Calculated properties

compound & case & theory & remark & result \\
\hline
wurtzite AlN with B on 8.33% of the cation sites and Gd on 8.33% of the cation sites & stress-free, one quasi-random Al40B4Gd4N48 cell & LDA & the same calculation in r2SCAN+rVV10 missed its lab check & electromechanical coupling kt² 8.3 % \\
tBuNH2 adsorbed on amorphous SiO2 with 4.1 OH per nm² & coverage 0.69 per nm², reacted: C4H12N (with H from the surface, unbound) & ωB97M-V//r2SCAN+rVV10 & the same calculation in r2SCAN+rVV10 missed its lab check; one small patch, and a learned potential made the glass; the surface is metastable, as it has a lower form; other products may be lower & reactive adsorption energy from the gas (negative if exothermic) -1.24 eV \\
the aqueous cleavage of the Si-N bond of Si(OH)3-NHSiH3 (a cluster model of silicon nitride) by H2PO4⁻ & 3 further explicit waters, etchant at 1 mol/L, associative path & r2SCAN-D4/SMD//B3LYP-D4 & this method missed its lab check; ωB97M-V's Si-N barriers are far below those from measured etch rates & Gibbs energy barrier at 25 °C (largest rise from the reactants or any minimum reached first) 57.0 kJ/mol; log10 of the Eyring rate per bond in s⁻¹ (25 °C, 1 mol/L of etchant) 2.8 \\
otherwise H-covered Ge(110) & band of the bend of GeH bonded to three Ge (4 modes per cell) at the reacting site before the step SiH3* → SiH* + H2(g) (at two bonded surface atoms (Ge-SiH3 and Ge-H)), 1.4 nm² cell & r2SCAN+rVV10 & - & harmonic wavenumber (intensity-weighted mean) 568 cm-1; harmonic wavenumber with D in place of H 406 cm-1 \\
substitutional Cl_O in the a-HfO$_{2}$-based stack between TaN(001) electrodes, O excess 4.8 nm⁻² & interface 1, 2.0 Å from the electrode's outermost plane, site bonded to 2 Hf and 1 Ta, 8.0×10¹³ /cm² & PBEsol & one site in one model; includes a wider rearrangement of the stack; only its sign was checked against measurements & shift of the electron barrier (positive if the effective work function rises) -0.17 eV \\
amorphous InGaZnO4 (cooled at 270 K/ps) & O atom (bonded to 1 In, 1 Ga and 2 Zn; 3.98 Å from the defect) at interstitial H (charge -1; as a hydroxyl; nearest metals Ga at 2.6 Å, Zn at 2.6 Å, Ga at 2.7 Å, Zn at 2.7 Å and In at 3.0 Å) & HSE06 on r2SCAN geometries & such values missed their lab check; a learned potential made the glass; it may ionize in a larger cell; metals trap two of the electrons, and in HSE06 such forms are almost never as stable as charge +1; includes a lasting rearrangement of the glass & quadrupole coupling C_Q of ¹⁷O -3.16 MHz \\
clean (10-10) face of GaN & reaction In(CH3)3(g) → In(CH3)2* + CH3* (dissociative adsorption; In(CH3)2 goes to the N atom and CH3 to the Ga atom) at two bonded surface atoms (bare Ga and bare N), surface supercell of 1.32 nm² & RPBE//r2SCAN+rVV10 & not checked against measurements & adsorption energy before reaction (negative if bound) -0.26 eV; reaction energy (from the separated reactants to the product) -1.23 eV \\
gaseous ethylene glycol & O atom (bonded to H and C; O-C 1.43 Å), in the isolated-molecule limit & RPBE ΔSCF on r2SCAN+rVV10 geometries & - & core-level O 1s binding energy (from the vacuum level, calibrated to one measured line) 539.12 eV; core-level O 1s binding-energy shift (relative to O bonded to 2 H in gaseous H2O) -0.78 eV \\